Computed values

Crystal & Symmetry & Method & Magnetic moment [μ_B/atom] \\
\hline
Ca$_2$CoAg & P4/mmm & LAK & 0.14 \\